Simulation summary

1. SrYF5 (C2/c), lanthanum-on-strontium substitution: r2SCAN with HSE06 band edges N_unpaired (q = +1) 0.00, N_unpaired (q = 0) 1, N_unpaired (q = -1) 2